crystal	symmetry	case	theory	result	experiment
AgScIr2O6	P-1	-	r2SCAN meta-GGA	density ρ 9.18 g/cm^3; formation energy with respect to competing phases 81 meV atom⁻¹; atomisation energy per atom 5.31 eV per atom; density of states at the Fermi energy 0.36 per eV per atom	-
vanadium(III) oxide (V2O3)	Ibca	-	r²SCAN+U	density ρ 4.78 g/cm^3	V2O3 (corundum, R-3c): density 4.87 g/cm³ (given as specific gravity)
NiCr3O6	Ia-3	-	r²SCAN+U	density ρ 5.24 g/cm^3; formation energy with respect to competing phases 62 meV atom⁻¹; density of states at the Fermi energy 0.22 per eV per atom	-
CaTiSe2	P-1	-	r2SCAN meta-GGA	density ρ 4.35 g/cm^3; formation energy with respect to competing phases 89 meV atom⁻¹; atomisation energy per atom 4.67 eV per atom	-
SrTiF6	I4/m	-	r2SCAN meta-GGA	density ρ 2.68 g/cm^3; formation energy with respect to competing phases 14 meV atom⁻¹; atomisation energy per atom 5.38 eV per atom	-
Bi2Fe2O5	Pna21	-	r²SCAN+U+rVV10	density ρ 8.06 g/cm^3; formation energy with respect to competing phases 126 meV atom⁻¹	-
AlNbIrTe5	Pnma	-	r²SCAN+rVV10	density ρ 7.33 g/cm^3; formation energy with respect to competing phases 33 meV atom⁻¹; atomisation energy per atom 4.30 eV per atom; density of states at the Fermi energy 0.22 per eV per atom	-
TiAuP	P3m1	-	r²SCAN+rVV10	density ρ 8.56 g/cm^3; formation energy with respect to competing phases 295 meV atom⁻¹; atomisation energy per atom 4.69 eV per atom; density of states at the Fermi energy 0.33 per eV per atom	-
BiCuO2	R-3m	-	r²SCAN+rVV10	density ρ 7.43 g/cm^3; formation energy with respect to competing phases 165 meV atom⁻¹; atomisation energy per atom 3.99 eV per atom	-
ArSe2	P21	-	r²SCAN+rVV10	density ρ 3.56 g/cm^3; formation energy with respect to competing phases 7 meV atom⁻¹; atomisation energy per atom 1.83 eV per atom	-
GaTaO2	Cmmm	no spin	r2SCAN meta-GGA	density ρ 7.53 g/cm^3; atomisation energy per atom 6.17 eV per atom; density of states at the Fermi energy 0.126 per eV per atom	-
HfSn3O5	P21/c	-	r²SCAN+rVV10	density ρ 7.10 g/cm^3; formation energy with respect to competing phases 54 meV atom⁻¹; atomisation energy per atom 5.69 eV per atom	-
BiTeS4	P1	-	r²SCAN+rVV10	density ρ 4.67 g/cm^3; formation energy with respect to competing phases 46 meV atom⁻¹; atomisation energy per atom 3.04 eV per atom	-
AuAl2TiS5	P21/m	-	r²SCAN+rVV10	density ρ 4.48 g/cm^3; formation energy with respect to competing phases 43 meV atom⁻¹; atomisation energy per atom 4.67 eV per atom	-
Cu2Pd3Te4	P-3m1	-	r²SCAN+rVV10	density ρ 8.71 g/cm^3; formation energy with respect to competing phases 32 meV atom⁻¹; atomisation energy per atom 3.76 eV per atom; density of states at the Fermi energy 0.44 per eV per atom	-
NiTi2V2N3	Pmmn	-	r2SCAN meta-GGA	density ρ 6.16 g/cm^3; formation energy with respect to competing phases 92 meV atom⁻¹; atomisation energy per atom 6.02 eV per atom; density of states at the Fermi energy 0.53 per eV per atom	-
Cu3ZnO4	Cm	-	r2SCAN meta-GGA	density ρ 6.00 g/cm^3; formation energy with respect to competing phases 34 meV atom⁻¹; atomisation energy per atom 4.02 eV per atom	-
sodium niobate (NaNbO3)	P-1	-	r2SCAN meta-GGA	density ρ 3.30 g/cm^3; formation energy with respect to competing phases 155 meV atom⁻¹; atomisation energy per atom 5.79 eV per atom	NaNbO3 (orthorhombic, Pbcm): density 4.55 g/cm³
ZrSn2O6	P21/c	-	r²SCAN+rVV10	density ρ 6.56 g/cm^3; formation energy with respect to competing phases 32 meV atom⁻¹; atomisation energy per atom 5.87 eV per atom	-
Cu2ZrO5	P-1	-	r2SCAN meta-GGA	density ρ 5.83 g/cm^3; formation energy with respect to competing phases 158 meV atom⁻¹; atomisation energy per atom 5.10 eV per atom	-
iridium trioxide (IrO3)	R-3c	-	r²SCAN+rVV10	density ρ 9.53 g/cm^3; atomisation energy per atom 4.69 eV per atom; density of states at the Fermi energy 0.43 per eV per atom	-
SrCuMn2O5	P2/c	-	r²SCAN+U	density ρ 5.43 g/cm^3; formation energy with respect to competing phases 40 meV atom⁻¹	-
SrAl2Ge2	I4/mmm	-	r2SCAN meta-GGA	density ρ 4.26 g/cm^3; atomisation energy per atom 3.76 eV per atom; density of states at the Fermi energy 0.119 per eV per atom	-
MnGa	Pmma	-	r2SCAN meta-GGA	density ρ 7.26 g/cm^3; formation energy with respect to competing phases 56 meV atom⁻¹; atomisation energy per atom 3.21 eV per atom; density of states at the Fermi energy 0.47 per eV per atom	-